| Crystal | Symmetry | Method | V/N [A^3/atom] |
|---|---|---|---|
| CdIn2Sn | P4/mmm | r2SCAN | 25.6 |
| palladium titanium oxide Pd2TiO6 | C2/m, No. 12 | r2SCAN | 11.3 |
| barium indium tantalum oxide Ba2InTaO6 | Fm-3m, No. 225 | HSE06 | 14.2 |
| lutetium silver vanadium telluride LuAgV2Te4 | P2_1/m, No. 11 | r2SCAN | 26.2 |
| HgGa2S2 | P-3m1 | r2SCAN+rVV10 | 22.9 |
| Na2Ta3S6 | P-62m | r2SCAN | 19.3 |
| Cu2Pa4O11 | C2221 | r2SCAN+U | 16.1 |
| AcCdPO | R-3m, No. 166 | r2SCAN | 21.8 |